With HSE06-D3(BJ)//r2SCAN+rVV10, we obtain for the reaction Al(CH3)3(g) → Al(CH3)2* + CH3* (dissociative adsorption; Al(CH3)2 goes to the Sb atom and CH3 to the Ga atom) at two bonded surface atoms (bare Ga and bare Sb) on GaSb(110) clean surface (cell cross-section 1.58 nm² parallel to the surface) (remark: not checked against measurements) an adsorption energy prior to reaction, negative for binding of -1.02 eV and a reaction energy from separated reactants to product of -1.36 eV.
Calculations on the etch step (*Ge)(*Si)SiCl2 + Cl(g) → (*Ge)SiCl3 + *Si• (Cl• breaking the Si-Si back bond; once the site has reacted with 1 Cl2) on Si$_{0.5}$Ge$_{0.5}$(100) 2×1 with a single Cl bonded to each dimer atom (simulation cell with a 1.22 nm² cross-section parallel to the surface) with HSE06-D3(BJ)//r2SCAN+rVV10 with a ωB97M-V cluster correction (remark: not checked against measurements; includes the strain of a crowded layer; one random arrangement of the alloy; without the halogen atom's spin-orbit coupling) yield a pre-reaction adsorption energy, negative for a bound state of -0.24 eV.
Calculations on the ligand transfer Cl* + Htfac → tfac* + HCl (tfac = trifluoroacetylacetonate), which hands tfac to a top Cu atom (originally bonded to 3 Cl) on CuCl(110) (1.60 nm² cell) with r2SCAN+rVV10 (remark: not checked against measurements; the whole slab distorted, so it may not be the real surface) yield a pre-reaction adsorption energy, negative for a bound state of -0.84 eV, a ΔE (separated reactants → separated products) of 0.65 eV, an E(adsorbed products) − E(separated reactants) of 1.25 eV and a reaction energy with the surface in its lowest-energy configuration found, separated reactants to separated products of 0.53 eV.
With HSE06-D3(BJ)//r2SCAN+rVV10, we obtain for the etch step *MgCl + HCl(g) → *MgCl-Cl + H (on 1 O) (HCl splitting its H-Cl bond; once the site has reacted with 1 HCl) on uncovered MgO (100) crystal face (computational cell spanning 1.41 nm² in the surface plane) (remark: not checked against measurements) a pre-reaction adsorption energy (negative = favorable) of -0.78 eV.
With r2SCAN+rVV10, we obtain for the reaction SiH3Cl(g) → SiH2Cl* + H* (dissociative adsorption) at the two atoms of the upper terrace's last dimer (bare Si and bare Si) on otherwise H-covered Si(001)-(2×1) with SB steps (rebonded) (cell cross-section 4.73 nm² parallel to the surface) (remark: not checked against measurements) an adsorption energy prior to reaction, negative for binding of -0.30 eV and a reaction energy from separated reactants to product of -2.28 eV.
With rev-vdW-DF2//r2SCAN+rVV10, we obtain for the reaction O-SiMe3* + Zr(NMe2)4 → O-Zr(NMe2)3* + SiMe3(NMe2) (inhibitor's displacement; following O-H* + SiMe3(NMe2) → O-SiMe3* + HNMe2; the grafted Si is bonded to one O of the surface) on low-cristobalite SiO$_{2}$(101) with 4.9 single silanol groups per square nanometre (cell cross-section 1.63 nm² parallel to the surface) (remark: not checked against measurements) an adsorption energy prior to reaction, negative for binding of -0.89 eV and an E$_{rxn}$ at the most stable site found (separated products vs. separated reactants) of -0.78 eV.
With HSE06-D3(BJ)//r2SCAN+rVV10, we obtain for the reaction Ga-N-H* + AlMe3 → Ga-N-AlMe2* + CH4 (next cycle's ligand exchange; following N-H* + GaMe3 → N-GaMe2* + CH4 and then N-GaMe2* + NH3 → N-GaMe(NH2)* + CH4 and then N-GaMe(NH2)* + NH3 → N-Ga(NH2)2* + CH4; the grafted Ga is bonded to one N and one NH2 of the surface) on (0001) face of β-Si$_{3}$N$_{4}$ bearing 6.0 NH$_{2}$ and 6.0 NH per 100 Å² (calculated in a cell of 1.50 square nanometers) (remark: not checked against measurements) an adsorption energy prior to reaction (negative values indicate binding) of -1.89 eV, a reaction energy with reactants and products at infinite separation of -1.30 eV, a ΔE from infinitely separated reactants to infinitely separated products for the best of the sites tested of -2.02 eV, an energy change on going from infinitely separated reactants to surface-bound products, before any desorb of -1.43 eV and a gaseous product desorption energy of 0.13 eV.
With r2SCAN+rVV10, we obtain for the reaction O-H* + AlMeCl2 → O-AlCl2* + CH4 (first ligand exchange) on hydroxylated m-HfO$_{2}$($\bar{1}$11) slab carrying 2.3 terminal OH and 2.3 bridging OH groups per square nanometre (calculated in a cell of 1.31 square nanometers) (remark: not checked against measurements) an adsorption energy prior to reaction (negative values indicate binding) of -3.12 eV, a reaction energy with reactants and products at infinite separation of -3.65 eV, a ΔE from infinitely separated reactants to infinitely separated products for the best of the sites tested of -3.77 eV, an energy change on going from infinitely separated reactants to surface-bound products, before any desorb of -3.77 eV and a gaseous product desorption energy of 0.13 eV.
Calculations on the etch step SOCl2(g) → Cl (on 2 Ga) + SOCl (on 1 Ga and 1 O) (SOCl2 breaking its S-Cl bond) on clean (010)-oriented β-Ga$_{2}$O$_{3}$ surface (computational cell spanning 1.37 nm² in the surface plane) with RPBE//r2SCAN+rVV10 (remark: not checked against measurements; the surface is metastable, as it has a lower form) yield a pre-reaction adsorption energy (negative = favorable) of -0.10 eV and a product energy relative to the separated reactants of -1.44 eV.
Calculations on the ligand transfer F* + BCl3 → Cl* + BFCl2, which hands Cl to a top Sn atom (originally bonded to 6 F; already with 1 Cl in place of as many F) on (001) SnF$_{4}$ (simulation cell with a 1.65 nm² cross-section parallel to the surface) with ωB97M-V//r2SCAN+rVV10 (remark: not checked against measurements) yield a pre-reaction adsorption energy, negative for a bound state of -0.29 eV, an E(adsorbed products) − E(separated reactants) of 0.34 eV and a reaction energy with the surface in its lowest-energy configuration found, separated reactants to separated products of 0.04 eV.
Calculations on the etch step (*Ge)(*GeH)2Ge• + HCl(g) → (*Ge)(*GeH)2GeCl + H(g) (the dangling bond taking Cl from HCl) on Ge(110) covered by 1 ML H (one per top Ge atom) (simulation cell with a 1.36 nm² cross-section parallel to the surface) with RPBE//r2SCAN+rVV10 (remark: not checked against measurements) yield a pre-reaction adsorption energy, negative for a bound state of 0.00 eV and a ΔE (separated reactants → separated products) of 1.13 eV.
Calculations on the etch step HF(g) → F (on 1 In) + H (on 1 As) (HF splitting its H-F bond, starting over In and As) on bare InAs(110) (1.57 nm² cell) with rev-vdW-DF2//r2SCAN+rVV10 (remark: not checked against measurements) yield a pre-reaction adsorption energy (negative = favorable) of -0.48 eV, a product energy relative to the separated reactants of -0.34 eV and a lowest-energy-product ΔE for the same dissociation, from separated reactants, bonding may differ from the equation of -0.50 eV.